- CuAuF6 (space group P21/c, No. 14): r2SCAN meta-GGA electron density of states mass 2.5 m_e, effective density of conduction states at 300 K 9.8e+19 per cm³, distance to the next conduction band of its spin 0.00 eV, distance to the conduction bottom of the other spin 0.54 eV, hole mass 0.57 m_e, hole density of states mass 1.3 m_e
- Rb3Sm2TmTe6 (space group C2/m, No. 12): HSE06 hybrid DFT (remark: 4f levels left out) calculated band gap 1.92 eV
- Ca2LaZn2Ge2 (space group R-3m, No. 166): r²SCAN+rVV10 shear modulus 29.2 GPa, Young's modulus 72.3 GPa, Poisson ratio 0.24, density 4.51 g/cm³, hydrostatic bulk modulus 42.8 GPa, universal anisotropy index 2.2
- BiCl3 (space group Pnma, No. 62): r²SCAN + SOC valence spin splitting 0.00 meV, valence spin splitting coefficient α 0.00 eV Å, conduction spin splitting 0.00 meV, conduction spin splitting coefficient α 0.00 eV Å
- Ba2Pt3SbO12 (space group R-3m, No. 166): r2SCAN meta-GGA states at the Fermi level 0.28 per eV per atom
- MnAl2WO8 (space group Cmmm, No. 65): r²SCAN+U nearest neighbours (Al–O) 1.85 Å, nearest neighbours (Mn–O) 1.88 Å, nearest neighbours (W–O) 1.91 Å
- Ag2MnBr5 (space group Cm, No. 8): r2SCAN meta-GGA mean spins with what they induce (Mn) 4.75 μB
- Ba3As2S8 (space group P21/c, No. 14): r2SCAN meta-GGA r2SCAN gap without the coupling 1.88 eV
- α-Zr(HPO4)2·H2O: r²SCAN+rVV10 energy above hull 0.0 meV/atom, cohesive energy 5.22 eV/atom, density 2.92 g/cm³ [experiment: density = 2.72 g/cm³ (α)]
- ZrWGe (space group Pnma): r2SCAN meta-GGA calculated band gap with spin-orbit coupling 0.00 eV
- ZnGa6Sn (space group P4/mmm, No. 123): r2SCAN meta-GGA mean Bader basin volume (Zn) 15.6 Å³, mean Bader basin volume (Ga) 18.5 Å³, mean Bader basin volume (Sn) 23.5 Å³
- ZrMnGe (space group P4/nmm, No. 129): r2SCAN meta-GGA electrons per atom (filled shells, Zr 4d) 3.1, band centre from the Fermi level (filled shells, Zr 4d) -2.12 eV, electrons per atom (filled shells, Mn 3d) 5.6, band centre from the Fermi level (filled shells, Mn 3d) -2.91 eV, electrons per atom (filled shells, Ge 4s) 1.4, band centre from the Fermi level (filled shells, Ge 4s) -9.42 eV
- Ba3Bi4 (space group Cmcm, No. 63): r²SCAN+rVV10 elastic constant (C11) 51.7 GPa, elastic constant (C12) 25.1 GPa, elastic constant (C13) 25.4 GPa, elastic constant (C22) 57.6 GPa, elastic constant (C23) 21.7 GPa, elastic constant (C33) 52.7 GPa
- CoO2 (space group C2/m, No. 12): r²SCAN+U+rVV10 Neel temperature 45 K, mean field temperature 73 K, Curie Weiss temperature -90 K, magnon bandwidth 41 meV, fastest magnon speed 15 km/s, slowest magnon speed 4.9 km/s
- C28H32O4S2 (space group P-1): r²SCAN+rVV10 electron density of states mass 5.0 m_e, effective density of conduction states at 300 K 2.8e+20 per cm³, distance to the next conduction band 0.76 eV, hole mass 1.4 m_e, hole density of states mass 2.9 m_e, effective density of valence states at 300 K 1.2e+20 per cm³
- Ca2MgPN (space group P4/mmm): HSE06 hybrid DFT calculated band gap 0.33 eV
- ordered Rb0.5K1.5CuP (space group Pm, No. 6): r²SCAN+rVV10 shifted to the HSE06 gap refractive index at 589 nm (at 34° from a) 2.42, refractive index at 589 nm (at 51° from c) 2.83, refractive index at 589 nm (along b) 3.21
- Mg2Co3 (space group C2/m, No. 12): r2SCAN meta-GGA mean Bader basin volume (Mg) 6.2 Å³, mean Bader basin volume (Co) 18.8 Å³
- Mn2NbV3O12 (space group Pm, No. 6): r²SCAN+U effective density of valence states at 300 K 3.8e+19 per cm³, distance to the next valence band of its spin 0.04 eV, distance to the valence top of the other spin 1.74 eV
- GeP (space group P-3m1, No. 164): r²SCAN+rVV10 states at the Fermi level 0.18 per eV per atom
- CaPd4 (space group I4/m): r2SCAN meta-GGA states at the Fermi level 0.37 per eV per atom
- ScFe2GaC (space group Cmcm, No. 63): r2SCAN meta-GGA states at the Fermi level 0.47 per eV per atom
- C2H12F6N2Si (space group C2/c): r²SCAN + SOC valence spin splitting 0.00 meV, valence spin splitting coefficient α 0.00 eV Å, conduction spin splitting 0.00 meV, conduction spin splitting coefficient α 0.00 eV Å
- Sc3Zr2NbN6 (space group C2/m, No. 12): r2SCAN meta-GGA permittivity at 633 nm (ε1) -7.8, permittivity at 633 nm (ε2) 3.9